[PW91] cubic ordered Sr₀.₂₅Ca₀.₇₅F₂ (Pm3̄m) (remark: doubtful: it includes the strain energy of another functional's geometry): energy of mixing ΔE_mix (reference states: CaF₂ and SrF₂, both in space group Fm3̄m) = 11.70 meV atom⁻¹